Computed values

crystal; space group; case; theory; remark; result; observed
Cu2Ti3O7; P-1, No. 2; -; r2SCAN+U; -; net spin moment 0.00 μ_B/atom; -
CoNi2; P63/mmc, No. 194; (10-11) slab; r2SCAN meta-GGA; -; surface formation energy 2.38 J/m²; -
TaV3Te2; C2/m, No. 12; -; GGA-PBEsol; -; "modulus of rigidity 62 GPa; Young modulus 158 GPa"; -
Cs2TlBiSe3; P213, No. 198; -; r2SCAN+rVV10; -; formation energy per atom -0.91 eV/atom; -
ZnIn2(P2S6)2; P2, No. 3; -; HSE06 hybrid DFT; -; computed Eg 2.61 eV; -
LaBi5Sb2S12; P21/m, No. 11; -; r2SCAN+rVV10; with most of the surface rearranged; "average surface energy of the equilibrium crystal shape 0.40 J/m²; proportion of the equilibrium particle surface occupied by the dominant facet type 36 %; flatness of the minimum-surface-energy crystal shape 1.29; Wulff shape elongation 1.43; sphericity Ψ of the equilibrium particle shape 0.87; 5 nm particle formation energy -0.579 eV/atom"; -
BaCaSiO4; P3; (01-12) surface; r2SCAN meta-GGA; -; surface formation energy 0.96 J/m²; -
Mg(CN)2; P-43m, No. 215; -; r2SCAN meta-GGA; -; net spin moment 0.00 μ_B/atom; -
Mg2RhAuSb2; I-42d, No. 122; (112) slab; r2SCAN meta-GGA; on the Mg side of (112), next to Mg and Rh; r²SCAN co-adsorption energy of adjacent H2 fragments -1.06 eV; -
PbSnTa2S4; P3m1; -; r2SCAN+rVV10; -; net spin moment 0.00 μ_B/atom; -
LiFeIr2; Fm-3m, No. 225; (331) slab; r2SCAN meta-GGA; -; work function 4.14 eV; -
ZnBe3Se4; Pmn21; As on Se's site; the study of a defect (r2SCAN, against HSE06's band edges, with one trapped carrier's self-interaction removed); -; ΔHf of the defect at EF = E_VBM + Eg/2 in its most favorable growth limit 0.25 eV; -
BiIn2O2F5; Cmc21; -; r2SCAN+rVV10; -; "modulus of rigidity 42 GPa; Young modulus 113 GPa"; -
V15IrB16; Pmm2, No. 25; isolated Ir impurity; r2SCAN meta-GGA; -; "dopant heat of solution ΔH_sol 0.61 eV; dopant solution energy at the solubility limit 0.95 eV; impurity relaxation volume Ω_rel 1.8 Å3; vacancy–solute binding energy Eb 1.16 eV"; -
perovskite cadmium metatitanate; Pnma, No. 62; -; r2SCAN+U; -; bulk modulus B0 210 GPa; bulk modulus = 212 GPa (perovskite, adiabatic aggregate value)
LiSi2P3; Cmc21, No. 36; -; G0W0 with the Wannier-Mott model (from r2SCAN); estimated for the indirect exciton, with the direct one at 2.52 eV, and with the binding by the Wannier-Mott model; computed G0W0+BSE optical gap 2.36 eV; -
Fe2GeO4; Fd-3m; -; HSE06 hybrid DFT; -; net spin moment 0.00 μ_B/atom; -
Ta2Co3Rh3; Im-3m, No. 229; -; r2SCAN meta-GGA; -; formation energy per atom -0.34 eV/atom; -
Hf4Ni3Pd9; P-6m2, No. 187; -; r2SCAN meta-GGA; -; net spin moment 0.00 μ_B/atom; -
YBi3S6; R-3m, No. 166; -; r2SCAN+rVV10; -; bulk modulus B0 35 GPa; -
SnIrI5; P21, No. 4; In at the Sn position (In_Sn); r2SCAN+rVV10, against HSE06's band edges; relaxed again to a volume 8% smaller than its try's; "acceptor charge transition level referenced to the VBM 0.83 eV; ionisation energy of the defect's deepest level with respect to the closer band edge 0.83 eV; acceptor-related emission peak energy 1.43 eV; classical barrier for nonradiative carrier capture 6.07 eV"; -
Cu2MgO4; I41/amd, No. 141; -; r2SCAN+U; -; formation energy per atom -1.23 eV/atom; -
Ti2(CN2)N2; Immm, No. 71; (101) slab; r2SCAN meta-GGA; -; surface formation energy 0.63 J/m²; -
ZnTa2O6; Pbcn; -; G0W0 with spin-orbit coupling; -; computed Eg 5.95 eV; band gap = 4.36 eV